Calculated properties

Compound & Space group & Functional & Remark & Total magnetic moment per atom [Bohr magnetons per atom] \\
\hline
Tm$_{3}$Pd$_{2}$In$_{3}$ & No. 189 & r²SCAN & 4f moments left out & 0.00 \\
PaTe$_{3}$ & No. 11 & optB86b-vdW & - & 0.00 \\
NaLi$_{3}$Hf$_{2}$N$_{4}$ & No. 156 & r²SCAN & - & 0.00 \\
YFe$_{11}$Si & No. 51 & r²SCAN & the magnetic order is undecided & 2.20 \\
CsZr$_{3}$Se$_{6}$ & No. 12 & r²SCAN & - & 0.00 \\
RbLa7Cu16O32 & P2 & r2SCAN+U & the magnetic order is undecided & 0.11 \\
LaCeLuPN$_{5}$ & No. 69 & r²SCAN & - & 0.00 \\
Tl$_{3}$Sc$_{5}$O$_{12}$ & No. 148 & r²SCAN & - & 0.00 \\